r2SCAN+rVV10 with HSE06 band edges gives a cubic CdS(110)/AgAlO2(10-10) stack a barrier height for holes going from CdS to AgAlO2 of 0.172 eV and a barrier height for electrons going from AgAlO2 to CdS of -0.594 eV.

r2SCAN+rVV10 with HSE06 band edges predicts that an AlAs(110)/BaO(100) stack has a barrier height for holes going from AlAs to BaO of 1.59 eV and a barrier height for electrons going from BaO to AlAs of 0.339 eV.

r2SCAN+rVV10 with HSE06 band edges gives Fm-3m Na2S(110) on I-42d CuInS2(110) a barrier height for holes going from Na2S to CuInS2 of -1.12 eV and a barrier height for electrons going from CuInS2 to Na2S of 1.28 eV.

r2SCAN+rVV10 with HSE06 band edges gives an YPtSb(110)/GeSe(100) stack a barrier height for holes going from YPtSb to GeSe of 0.962 eV and a barrier height for electrons going from GeSe to YPtSb of 0.273 eV.

r2SCAN+rVV10 with HSE06 band edges predicts that a CaCO3(10-14)/AlN(11-20) stack has a barrier height for holes going from CaCO3 to AlN of -1.40 eV and a barrier height for electrons going from AlN to CaCO3 of 0.0931 eV.

r2SCAN+rVV10 with HSE06 band edges gives P42/mnm ZnF2(101) on Fm-3m CrN(100) a barrier height for holes going from ZnF2 to CrN of -4.28 eV and a barrier height for electrons going from CrN to ZnF2 of 0.258 eV.

r2SCAN+rVV10 with HSE06 band edges predicts that a SrBi2O4(100)/hexagonal BN(0001) stack has a barrier height for holes going from SrBi2O4 to BN of 1.32 eV and a barrier height for electrons going from BN to SrBi2O4 of -0.662 eV.

r2SCAN+rVV10 with HSE06 band edges gives an orthorhombic SrZrO3(010)/InP(100) stack, lattice match 2 a barrier height for holes going from SrZrO3 to InP of -2.05 eV and a barrier height for electrons going from InP to SrZrO3 of 1.87 eV.